Calculated properties

YBiV2O8 in I-4m2 / r2SCAN / volume: 13.8 Å³/atom